Simulation summary

formula & symmetry & system & method & remark & result & measured \\
\hline
Cu$_{2}$SrO$_{2}$ & I4$_{1}$/amd, no. 141 & $\mathrm{Ca_{Sr}}$, 1 in 6 & HISS & - & computed largest eigenvalue gap in the neighborhood of the Fermi level 3.665 eV; computed E$_{LUMO}$ − E$_{HOMO}$ 3.665 eV & Cu2SrO2 (I41/amd): band gap = 3.2 eV (p-type) \\
HgCd$_{2}$SSe$_{2}$ & P3m1, no. 156 & $\mathrm{As_{Se}}$ (next to 1 Cd and 3 Hg), 1 in 8 & r2SCAN+D3(BJ)-ATM & doubtful: the moment doesn't fit the electron count, so bands are partly filled on this k-mesh & computed largest eigenvalue gap in the neighborhood of the Fermi level 0.233 eV; computed E$_{LUMO}$ − E$_{HOMO}$ 0.000 eV & - \\
ordered W$_{0.75}$Mo$_{0.25}$S$_{1.25}$Te$_{0.75}$ & P3m1, no. 156 & $\mathrm{Sc_{W}}$ (site 1 of 3), 1 in 9 & LAK & doubtful: it includes the strain energy of another functional's geometry & substitution energy E$_{sub}$ -0.90 eV & - \\
alpha-tellurium(IV) oxide & P4$_{1}$2$_{1}$2, no. 92 & $\mathrm{Ag_{Te}}$, 1 in 16 & PBEsol & - & substitution energy E$_{sub}$ 4.25 eV & - \\
In2AlAs3 & Cmc21 & - & PBEsol & - & formation energy per atom -0.26 eV atom⁻¹ & - \\
Mn$_{3}$Ta & P3m1, no. 156 & - & PBEsol & not the ground state; doubtful & electronic DOS in a window of about ±0.4 eV centered on the Fermi energy 1.308 states/eV per atom; spin polarization near E$_{F}$ -6.37 %; maximum spin magnetic moment on a single atom 2.766 μ_B & - \\
Sc$_{3}$CP & Cmcm, no. 63 & (110) facet, 10.0 Å film & r2SCAN & - & work function φ 3.40 eV & - \\
SnCu$_{4}$Sr & F$\bar{4}$3m, no. 216 & $\mathrm{Fe_{Cu}}$, 1 in 16 & SCAN+rVV10 & - & computed E$_{LUMO}$ − E$_{HOMO}$ 0.000 eV & - \\
RuNiBaGe$_{2}$ & I$\bar{4}$m2, no. 119 & (100) facet, 8.1 Å film & r2SCAN & - & computed electronic band gap 0.00 eV & - \\
TiTaMo2 & Cmcm & (001) surface, 9.0 Å film & r2SCAN+SOC & - & electronic DOS in a window of about ±0.2 eV centered on the Fermi energy 0.968 states/eV per atom & - \\
CoNi$_{3}$ & P6$_{3}$/mmc, no. 194 & - & MACE-MPA-0 (machine-learned potential) & - & C44 79.36 GPa; Poisson's ratio (Hill) 0.303; speed of sound (longitudinal, polycrystalline) 6.197 km s⁻¹; transverse acoustic velocity v$_{T}$ in polycrystalline form 3.292 km s⁻¹; Debye temperature Θ$_{D}$ from the average sound velocity 493.5 K & - \\
Pd$_{9}$Ti$_{2}$Mg & P4/mmm, no. 123 & $\mathrm{V_{Ti}}$ (q = 0), 48-atom cell & HSEsol & - & electronic DOS in a window of about ±0.4 eV centered on the Fermi energy 0.538 states/eV per atom & - \\